First-principles data

r2SCAN predicts that Ba₃Sc₂W₂O₁₂ in Pn3̄m has a bulk modulus B0 of 162 GPa.
r2SCAN gives MnCoAs in Pnma a bulk modulus B0 of 90 GPa.
r2SCAN predicts that Ba2Nb4O6N in I4/mmm has a bulk modulus B0 of 163 GPa.
r²SCAN+rVV10 gives KY₂ThSb₂Te₂ in R3m a bulk modulus B0 of 46 GPa.
r²SCAN+U+rVV10 predicts that Ti₃W(PO₄)₆ in R3 has a bulk modulus B0 of 54 GPa.
r2SCAN predicts that KTi₄N₅ in R3̄m has a bulk modulus B0 of 199 GPa.
r2SCAN gives TlAgMgCdSe₄ in P222₁ a bulk modulus B0 of 48 GPa.
r2SCAN gives Cu₅AuGa₂Al₄O₁₂ in P2/m a bulk modulus B0 of 183 GPa.
r²SCAN+rVV10 predicts that Pb2HfO6 in Pbcn has a bulk modulus B0 of 147 GPa.
r2SCAN gives Tb₂CdS₄ in Fd3̄m a bulk modulus B0 of 68 GPa.
r2SCAN gives LaB₂C in R3̄m a bulk modulus B0 of 142 GPa.
r2SCAN gives Mg₄Ag₁₁Be in I4/mmm a bulk modulus B0 of 89 GPa.
r²SCAN+D4 predicts that CuSb₂Te in P3̄m1 has a bulk modulus B0 of 32 GPa.
r2SCAN gives Li₁₄Zn₁₂N₁₃ in R3 a bulk modulus B0 of 123 GPa.
r2SCAN predicts that Tc₃NiPd₂ in P2₁/m has a bulk modulus B0 of 250 GPa.
r2SCAN predicts that PaW₂ in Fd3̄m has a bulk modulus B0 of 190 GPa.
r2SCAN gives Li₃Ga₃N₄ in R3m a bulk modulus B0 of 136 GPa.
r2SCAN gives Co₂AlGe₂ in P3̄m1 a bulk modulus B0 of 153 GPa.
r2SCAN gives V₆CN in P1̄ a bulk modulus B0 of 236 GPa.
r2SCAN predicts that CaMg15Ge16AsN31 in P1 has a bulk modulus B0 of 153 GPa.
r2SCAN predicts that Ag₄InNbS₆ in P3 has a bulk modulus B0 of 66 GPa.
r²SCAN+D4 predicts that Nd(NH2SO3)3·2H2O in P-1 has a bulk modulus B0 of 27 GPa.
r²SCAN+rVV10 gives LiCu₂B₃S₆ in I4̄2d a bulk modulus B0 of 110 GPa.
r2SCAN gives Er2ZnSe4 in R-3m a bulk modulus B0 of 61 GPa.